Calculations on Sb2AsPO10 in C2 with DFT-PBE yield an electron effective mass of 0.53 m0. With PBE+D3(BJ), we obtain for BiInSe<sub>3</sub> in P2<sub>1</sub>/m, No. 11 an electron effective mass of 0.18 m0. Calculations on KTaO<sub>3</sub> in R-3, No. 148 with DFT-r2SCAN yield an electron effective mass of 2.85 m0. Experimentally, KTaO3 (perovskite, Pm-3m) has an electron mass of 0.8 m_e (density-of-states, Seebeck coefficient). With GLLB-SC, we obtain for a sheet of 1T-HfS2 in P-3m1 (2 layers) (remark: doubtful: the result may have an error that comes from the set-up or the analysis) an electron effective mass of 0.44 m0. Calculations on YInGa<sub>2</sub>Al<sub>2</sub>N<sub>6</sub> in Cm, No. 8 with DFT-PBEsol yield an electron effective mass of 0.19 m0. With PBE+D3(BJ), we obtain for a freestanding sheet of GaS in R-3m, No. 166 (1 monolayer) an electron effective mass of 0.22 m0. With DFT-PBE, we obtain for ordered Cs<sub>1.5</sub>Rb<sub>0.5</sub>Se<sub>3</sub> in Cm, No. 8 an electron effective mass of 0.52 m0. Calculations on a sheet of 2H-MoTe2 in P63/mmc (1 layer) with GLLB-SC yield an electron effective mass of 0.51 m0. Calculations on In3AsP2 in Cmc21 with DFT-r2SCAN yield an electron effective mass of 0.06 m0. With PBEsol+D3(BJ), we obtain for InGaSSe in Cm, No. 8 an electron effective mass of 0.12 m0. Calculations on HfZrSi<sub>2</sub>O<sub>8</sub> in I-4m2, No. 119 with DFT-PBEsol (remark: doubtful) yield an electron effective mass of 1.90 m0. Calculations on InGa3Al2As6 in Pm with DFT-r2SCAN yield an electron effective mass of 0.08 m0.